Computed values

r2SCAN meta-GGA gives CsCuZrS3 (space group Cmcm) (remark: without LO-TO splitting) a top zone-centre optical mode of 341 cm^-1. r2SCAN meta-GGA predicts that HfMn2B4 (space group No. 71) has a net spin moment of 0.69 Bohr magnetons per atom. r2SCAN meta-GGA predicts that TiOF2 (space group Pm) (remark: without LO-TO splitting) has a top zone-centre optical mode of 963 cm^-1. DD-r2SCANH predicts that Li2TiH6 (space group No. 189) has a computed bandgap of 4.00 eV. r2SCAN with independent particles and G0W0's gap, at 589 nm gives Hg3SnF6 (space group P21/c) (gap: G0W0, wavelength: 589, thickness: 500) a sub-direct-gap refractive index n(589 nm) of 1.88 and a Δn at 589 nm (for hν < direct E_g) of 0.527. r2SCAN, of the electrons alone gives Ag2PbBr4 (space group No. 139) a n of 2.296 and a birefringence magnitude of 0.152. r2SCAN meta-GGA predicts that NaLiSiO3 (space group No. 9) has a density ρ of 2.64 g/cm^3, an energy above the lowest-energy combination of other phases of 4 meV/atom and an E_coh per atom of 5.28 eV/atom. r2SCAN meta-GGA predicts that KSr2Ni3N3 (space group Pmmm) has a ΔE_f of -0.45 eV/atom. Boltzmann equation in PET-MAD, on a structure that the potential relaxed and DFT didn't gives La2GeI2 (space group No. 166) (temperature: 300) a coherence fraction κ_C/κ_L at room temperature (MLIP, BTE) of 1 %, a τ_4ph⁻¹/τ_tot⁻¹ for heat-carrying phonons at room temperature (machine-learned potential, Boltzmann equation) of 10 % and a phonon mean free path at 50% cumulative lattice thermal conductivity at room temperature (BTE, machine-learning potential) of 38.8 nm. r2SCAN meta-GGA predicts that K3(CO3)F (space group No. 167) has a ΔE_f of -2.17 eV/atom. DFT-LDA predicts that LiCa (space group No. 221) has a cell volume per atom of 28.8 Å³ per atom. r2SCAN+rVV10 predicts that Cs2SrI4 (space group No. 139) has a static dielectric constant ε_0 of 10.9. r2SCAN+rVV10 gives Ca3Sn4Te7 (space group No. 166) a density ρ of 5.47 g/cm^3, an energy above the lowest-energy combination of other phases of 47 meV/atom and an E_coh per atom of 3.66 eV/atom. r2SCAN meta-GGA predicts that BaTaS3 (space group P63/mmc) has a density ρ of 5.82 g/cm^3, an E_coh per atom of 5.53 eV/atom and a D(E_F) of 0.23 per eV per atom. When BaTaS3 (P63/mmc) is measured, the density is 5.8 g/cm³ (hexagonal, BaVS3 type). r2SCAN+rVV10, from the optical spectrum gives Cs4PtAu3 (space group P-3m1) a Drude plasma frequency of 3.12 eV. r2SCAN meta-GGA gives Zr14CoNi2Cu17 (space group P1) a ΔE_f of -0.21 eV/atom. r2SCAN meta-GGA predicts that NaPt2S3 (space group No. 166) has an optical permittivity ε_opt of 8.84. r2SCAN+rVV10 gives NiTe2 (space group No. 15) a ΔE_f of -0.03 eV/atom. Experiment gives NiTe2 (P-3m1) a formation enthalpy of -21 kcal/mol, or -0.304 eV/atom (298 K). r2SCAN+rVV10 gives NiTeO4 (space group No. 14) a cell volume per atom of 10.8 Å³ per atom. r2SCAN meta-GGA gives K3RhGe (space group No. 11) a cell volume per atom of 46.0 Å³ per atom. DFT (PBEsol) gives Li2IrIn (space group No. 216) a ΔE_f of -0.25 eV/atom. a calculation of effective masses (r2SCAN on HSE06's structure, without spin-orbit coupling) gives K2LuScS4 (space group No. 13) a hole effective mass in the lightest direction of 0.55 m0, a maximum eigenvalue of the hole effective-mass tensor of 4.78 m0, a splitting between the top two valence bands at the VBM of 0.00 eV, a smallest vertical gap to the next band up among states near the conduction band edge of 0.00 eV, a smallest separation ΔE_min to the next band for near-edge hole states of 0.00 eV and a r2SCAN mean effective mass m* of the heavier carrier type of 0.79 m0. r2SCAN+rVV10 gives Li2CuBr2Cl (space group No. 156) a computed direct band gap of 1.71 eV. r2SCAN meta-GGA predicts that Ba3Sr2Ge3 (space group No. 108) has a net spin moment of 0.00 Bohr magnetons per atom. r2SCAN meta-GGA predicts that Sc4Ir7Si6 (space group No. 229) has a density ρ of 10.89 g/cm^3, an energy above the lowest-energy combination of other phases of -29 meV/atom, an E_coh per atom of 6.66 eV/atom and a D(E_F) of 0.37 per eV per atom. HSE06 hybrid DFT predicts that Sr2AgPI2 (space group No. 194) has a computed bandgap of 1.70 eV. r2SCAN+rVV10 predicts that ZrSnS4 (space group No. 10) has a lowest zone-centre optical mode frequency of 45 cm^-1 and a highest Γ-point phonon frequency including LO–TO splitting of 353 cm^-1. r2SCAN meta-GGA gives Ge4Si (space group I41/a) an optical permittivity ε_opt of 14.92. r2SCAN+U gives MgCrMoO4 (space group No. 91) (remark: the magnetic order is undecided) a net spin moment of 0.21 Bohr magnetons per atom. r2SCAN+U predicts that Li2CuCoO4 (space group No. 10) has a density ρ of 5.02 g/cm^3. r2SCAN meta-GGA gives LiLa2SbO6 (space group No. 14) an optical permittivity ε_opt of 4.14, a lowest zone-centre optical mode frequency of 75 cm^-1, a highest Γ-point phonon frequency including LO–TO splitting of 668 cm^-1 and an average frequency ω_avg of the polar lattice vibrations of 167 cm^-1. r2SCAN meta-GGA gives ordered MnSe0.5S0.5 (space group No. 194) a CBM effective mass of 0.82 m0.